Task: estimate the r2SCAN+rVV10 result for the reaction 1/2 Cl2(g) → Cl(surface) on initially bare β-Si3N4(10-10), after adsorbing 1.5 Cl per nm² (1.32 nm² cell) (remark: not checked against measurements; a rebuilt layer, which a real surface needn't reach).
Answer: mean reaction energy (from zero up to this coverage) -3.37 eV

Task: estimate the r2SCAN on r2SCAN+rVV10 geometries result for a surface O atom (bonded to H and Si, and to Hf of the adsorbate; 0.1 Å above the adsorbate-free surface's top heavy atom) beside the adsorbed product of the step O-Hf(C5H5)(NMe2)2* + H → O-Hf(C5H5)(NMe2)* + HNMe2 (earlier: HfCp(NMe2)3 binds at O-H and loses NMe2 as HNMe2) on SiO<sub>2</sub>(101) (α-cristobalite, single SiOH: 4.9 nm⁻²) (at a coverage of 0.61/nm²) (remark: the product may have lower forms).
Answer: Bader charge of O (ground state) -1.48 e

Q: What does r2SCAN + dilute-defect thermodynamics give for a silicon vacancy in hexagonal TaSi<sub>2</sub> in P6<sub>2</sub>22 (remark: not checked against measurements)?
A: The effective formation energy at low temperature (stoichiometric crystal) is 1.95 eV.

Task: estimate the r2SCAN result for a Zn atom (bonded to 4 O; 3.73 Å from the defect) at an O vacancy holding one H (charge -1; as H on metal; the missing O was bonded to 1 In, 1 Ga and 2 Zn; nearest metals Ga at 1.2 Å, Ga at 1.7 Å, Ga at 2.8 Å, Zn at 3.0 Å and In at 3.3 Å) in a-InGaZnO<sub>4</sub> cooled at a rate of 3 × 10¹² K/s (remark: such values missed their lab check; a learned potential made the glass; it may ionize in a larger cell; metals trap two of the electrons, and in HSE06 such forms are almost never as stable as charge +1).
Answer: quadrupole coupling C_Q of ⁶⁷Zn -21.6 MHz and field-gradient asymmetry η 0.61

Task: estimate the r2SCAN ΔSCF on r2SCAN+rVV10 geometries result for a C atom (in C8H10O2Ru; bonded to 3 H and C; one of 2 alike) of the adsorbed product of the step Ru(dmbd)(CO)3 → Ru(dmbd)(CO)2* + CO* (dmbd = 2,3-dimethylbutadiene) on clean Al(111) surface (at a coverage of 0.91/nm²) (remark: not checked against measurements; the product may have lower forms).
Answer: core-level C 1s binding-energy shift (relative to C bonded to 3 H and C in gaseous Ru(dmbd)(CO)3, after adding the adsorbate-free surface's work function) -1.69 eV, initial-state part of the C 1s shift (relative to C bonded to 3 H and C in gaseous Ru(dmbd)(CO)3, after adding the adsorbate-free surface's work function) 0.33 eV and final-state (screening) part of the C 1s shift (relative to C bonded to 3 H and C in gaseous Ru(dmbd)(CO)3, after adding the adsorbate-free surface's work function) -2.02 eV

Q: What does PBEsol give for P at the Σ7 (0001) twist grain boundary in hcp Ru (1.33 nm² per solute atom) (remark: only its sign in r2SCAN was checked against measurements)?
A: The Rice-Wang change in the work of separation per solute atom (negative if embrittling) (solute left where the cleavage finds it) is -0.72 eV.

Task: estimate the r2SCAN+rVV10 result for the reaction Hf(NMe2)4 → HfC8H24N4(H)* (in which the surface's O-H bond parts, with what it took from the surface in brackets; Hf(NMe2)4 = tetrakis(dimethylamido)hafnium) at a full inhibitor layer of hexafluoroacetylacetone (enol) (bound by Hhfac + OH* → C5HO2F6* + H2O; 2.5 per nm²) on amorphous HfO2 with 6.7 OH per nm² (1.19 nm² cell) (remark: an unconfirmed saddle; one patch of a glass that a learned potential made).
Answer: Bader charge of the reacting O atom at the transition state -1.30 e, Bader charge of the reacting H atom at the transition state 0.56 e and Bader charge of the reacting N atom at the transition state -1.20 e

Task: estimate the CCSD(T)//ωB97X-D3(BJ) result for the gas-phase DI channel e⁻ + MnBr(CO)2 → 2e⁻ + Mn(CO)2⁺ + Br (remark: not checked against measurements).
Answer: thermochemical threshold energy at 0 K 10.24 eV

Task: estimate the r2SCAN+rVV10 result for the reaction P-O + H2O → P-OH + H-O of one molecule with one P-O bond in B- and P-doped silica glass with B:P:Si = 3:2:14 (simulated as Si<sub>28</sub>B<sub>6</sub>P<sub>4</sub>O<sub>75</sub>) (at one 1.57 Å bond picked for a low transition state, with the attacked P bonded to 4 O, and the leaving O to 1 P and 1 Si at an angle of 128° to the bond, before the molecule comes) (remark: the glass is a bond-switching model).
Answer: Bader charge of the attacked P 3.76 e and Bader charge of the leaving O -1.60 e

Task: estimate the r2SCAN+rVV10 result for single Ti adatom on a free-standing pristine 1T-HfS<sub>2</sub> monolayer (adatom binding site, substrate supercell of 48 atoms).
Answer: highest filled level relative to the vacuum (on the atom's side) -4.75 eV and lowest empty level relative to the vacuum (on the atom's side) -4.60 eV

Task: estimate the ωB97M-V//ωB97X-D3(BJ) result for the gas-phase dissociative ionization e⁻ + Ti(MeCp)Br3 → TiBr3 + MeCp⁺ + 2 e⁻ (remark: not checked against measurements; a ground state's spin is unsure).
Answer: thermochemical threshold energy at 0 K 11.03 eV

Q: What does LC-ωPBE-D3(BJ)/SMD//B3LYP-D4 give for the aqueous cleavage of the Si-Si bond of Si(AsH2)(SiH3)(OH)-SiH3 (a cluster model of silicon with arsenic) by OH⁻ (3 extra explicit H2O, [etchant] = 1 M, associative pathway) (remark: this method missed its lab check; the change with temperature is unreliable)?
A: The log10 of the Eyring rate per bond in s⁻¹ (80 °C, 1 mol/L of etchant) is 3.7.

Task: estimate the PBE0-D3(BJ)//ωB97X-D3(BJ) result for the gas-phase dissociative electron attachment e⁻ + WF5(OtBu) → WF4(OtBu) + F⁻ (remark: not checked against measurements).
Answer: thermochemical threshold energy at 0 K 1.79 eV

Q: What does r2SCAN give for an adatom of aluminum on the Al-terminated (001) facet of the P21/m phase of AuAl (ideal truncation of the bulk, most favorable termination, lattice angle β = 92°) (remark: this method missed its lab check on pure metals' adatoms; its lowest form is Al on Au's site plus Au adatom; may include the magnetism of the slab's underside; this ideal face wouldn't be stable in equilibrium)?
A: The migration barrier (along [010]) is 0.31 eV, the saddle-point energy relative to the unreconstructed defect (along [010]) is 0.30 eV, the migration barrier (across [010]) is 0.64 eV and the saddle-point energy relative to the unreconstructed defect (across [010]) is 0.63 eV.

Task: estimate the PBEsol on r2SCAN geometries result for ruthenium diffusion via vacancies in cubic ZrN in Fm-3m (substituting for Zr, as a complex with a vacant Zr site) (remark: the same calculation in r2SCAN missed its lab check; a lower path may be missing).
Answer: activation energy of diffusion at a fixed vacancy concentration 2.60 eV

Task: estimate the B2GP-PLYP-D3(BJ)//ωB97X-D3(BJ) result for gaseous WOBr2 (name: dibromooxotungsten) (remark: not checked against measurements).
Answer: anion vertical detachment energy 2.06 eV

Q: What does ωB97X-D3(BJ) give for gaseous Fe(C4H6)(CO)⁻ (quartet, anion of: (butadiene)(carbonyl)iron)?
A: The Hirshfeld charge on the Fe atom is 0.03 e, the Hirshfeld charge on the butadiene ligand is -0.72 e, the Hirshfeld charge on the carbonyl ligand is -0.31 e, the Hirshfeld spin population on the Fe atom is 3.02, the Hirshfeld spin population on the butadiene ligand is 0.18 and the Hirshfeld spin population on the carbonyl ligand is -0.19.

Task: estimate the TASK result for vacant O site near the boundary between non-crystalline ZrO<sub>2</sub> and non-crystalline SiO<sub>2</sub> (z = 0.3 Å into a-ZrO<sub>2</sub> (z = 0 at interface 1), bonding neighbors: 1 Si, 1 Zr) (remark: one site in one model; a lower structure may be missing; the same calculation in HSE06 missed its lab check).
Answer: transition level above valence band of amorphous ZrO2 (+2/0) 3.03 eV

Q: What does rev-vdW-DF2 give for the elementary step CH<sub>3</sub>Br* + * → CH<sub>3</sub>* + Br* on Mo(321) (remark: not checked against measurements)?
A: The reaction energy (each species adsorbed separately) is -2.64 eV.

Task: estimate the r2SCAN + defect scattering theory result for a substitutional nickel impurity at the silicon site in tetragonal WSi<sub>2</sub> in I4/mmm (remark: not checked against measurements; only the initial slope, as a whole at.% may add far less; may not be converged with the cell's size; spin-orbit coupling would change it).
Answer: residual resistivity in the dilute limit (averaged over directions) 157 μΩ cm per at.%, residual resistivity in the dilute limit (along a) 188 μΩ cm per at.% and residual resistivity in the dilute limit (along c) 96.0 μΩ cm per at.%

Task: estimate the ωB97X-D3(BJ) result for gaseous TiCl(OMe)2⁺ (singlet, cation of: chlorodimethoxotitanium).
Answer: Hirshfeld charge on the Ti atom 0.94 e, Hirshfeld charge on the Cl atom -0.06 e and Hirshfeld charge on each methoxo ligand 0.06 e

Task: estimate the r2SCAN+rVV10 result for (111)-oriented bixbyite-phase Y<sub>2</sub>O<sub>3</sub> with HF adsorbed on its previously bare surface at an areal density of 9.3 nm⁻² (1.94 nm² supercell) (remark: a rebuilt layer, which a real surface needn't reach; from a provisional projection).
Answer: mean ICOHP of the intact back bonds to Y before the modification (surface O bonded to 1 H of the added atoms) -4.20 eV and mean ICOHP of the intact back bonds to Y after the modification (surface O bonded to 1 H of the added atoms) -2.80 eV

Q: What does LC-ωPBE-D3(BJ)/SMD//B3LYP-D4 give for the hydrolysis of the Si-Si bond in Si(SiH<sub>3</sub>)<sub>3</sub>-SiH<sub>3</sub> (a cluster model of silicon) in aqueous solution (model with 3 extra explicit waters, reacting directly in pure water without forming an adduct) (remark: this method missed its lab check)?
A: The Gibbs energy of the reactant complex relative to the separated reactants (25 °C) is 21.3 kJ/mol, the Gibbs energy of the first transition state relative to the separated reactants (Si-O forms, Si-Si breaks and H transfer, 25 °C) is 167.7 kJ/mol, the Gibbs energy of the intermediate relative to the separated reactants (with the bond broken and a new group on the center, 25 °C) is 153.9 kJ/mol and the Gibbs energy of the product complex relative to the separated reactants (25 °C) is -7.8 kJ/mol.

Q: What does r2SCAN give for H-decorated O vacancy near the interface of amorphous SiO<sub>2</sub> on amorphous InGaZnO<sub>4</sub> (interface model 2) (in the amorphous SiO<sub>2</sub>, 5.7 Å away from interface 1) (remark: one site in one model; the passivant doesn't stay bonded at the defect; its depth differs with its charge; the same calculation in HSE06 missed its lab check)?
A: The transition level above valence band of amorphous InGaZnO4 (+3/+1) is 1.14 eV.

Task: estimate the r2SCAN + SOC + Boltzmann transport with a constant mean free path result for monoclinic CoSb<sub>2</sub> (r2SCAN-relaxed structure, b < a < c) (remark: the same calculation in r2SCAN missed its lab check; its Fermi surface is small, so slight doping could change this greatly).
Answer: apparent carrier density from the size of the mean Hall coefficient at 295 K 0.0965 ×10²² cm⁻³ and Hall mobility at 295 K per nm of mean free path 3.99 cm²/(V s)

Q: What does transition-state theory on r2SCAN+rVV10 give for the reaction Ru(chd)(CO)3 → Ru(CO)3* + chd* (with further changes of bonds; Ru(chd)(CO)3 = tricarbonyl(1,3-cyclohexadiene)ruthenium) on bare C54 TiSi<sub>2</sub>(001) surface (1.57 nm² periodic slab, gas held at 10 Pa) (remark: this method missed its lab check on sticking probabilities; a lower path may exist; includes a rearrangement of the surface; other bonds change too; the adsorbed molecule has a nearly broken bond; the product can fall back, so it assumes a further step that takes 1 s; the slab has a lower form)?
A: The log10 of the net rate per site in s⁻¹, ignoring competing reactions (150 °C) is -3.1, the log10 of the net rate per site in s⁻¹, ignoring competing reactions (250 °C) is -2.0, the log10 of the net rate per site in s⁻¹, ignoring competing reactions (350 °C) is -1.3 and the log10 of the net rate per site in s⁻¹, ignoring competing reactions (450 °C) is -0.7.

Q: What does DD-PBE0 give for F occupying the oxygen site in amorphous 1:3:6 In-Ga-Zn oxide (O site, bond lengths before defect formation: 1.83 Å to Ga, 2.04 Å to Zn, 2.13 Å to In, ε<sub>F</sub> at CBM, vs. ½F<sub>2</sub> and ½O<sub>2</sub>) (remark: a learned potential made the glass; not checked against measurements; one site in one model)?
A: The formation energy (charge +1) is -0.14 eV and the formation energy (charge -1) is -0.10 eV.

Task: estimate the rev-vdW-DF2 result for Zn(Me-amd) adsorbed on Cu(111) (Me-amd: N,N'-dimethylacetamidinate).
Answer: net Bader charge on the adsorbate 0.03 e, work function change on adsorption (one adsorbate per 0.9 nm²) -1.36 eV and highest harmonic wavenumber of the adsorbate 3066 cm-1

Q: What does RPBE on r2SCAN+rVV10 geometries give for one Mo atom on defect-free freestanding single-layer 1H-MoS<sub>2</sub> (remark: the same calculation in r2SCAN+rVV10 missed its lab check; the saddle is unconfirmed)?
A: The energy relative to the free atom (at the transition state for passing through) is 1.51 eV.

Task: estimate the r2SCAN result for an O vacancy near the interface of Hf<sub>0.5</sub>Zr<sub>0.5</sub>O<sub>2</sub>/SiO<sub>2</sub> on the Si(001) substrate (0.9 Å into the amorphous Hf0.5Zr0.5O2 from interface 3, the second interface of SiO2 with Hf0.5Zr0.5O2, at a site bonded to 1 Si + 2 Zr) (remark: one site in one model; the same calculation in HSE06 missed its lab check).
Answer: effective correlation energy U (charge 0) 1.57 eV

Q: What does B3LYP-D4/C-PCM give for the first transition state in the aqueous oxidation of the Si-Ge bond of SiH2(OH)-Ge(GeH3)3 (a cluster model of SiGe) by H2O2 (3 further explicit waters, etchant at 1 mol/L, multistep oxidation; at this point: Si-O forms and 2 H transfers)?
A: The Si-Ge distance (bond to the leaving group) is 2.444 Å, the magnitude of the imaginary frequency is 564 cm-1, the Si-O distance (forming bond) is 1.905 Å and the angle between the forming bond and the bond to the leaving group is 82 degrees.

Task: estimate the r2SCAN with HSE06 band edges result for ruthenium at an interstitial site in cubic BAs (remark: a lower state may be missing; less sure for a partly filled d or f shell).
Answer: transition level above valence band (+1/0) 0.51 eV, transition level below conduction band (+1/0) 1.32 eV, transition level above valence band (0/-1) 1.68 eV and transition level below conduction band (0/-1) 0.14 eV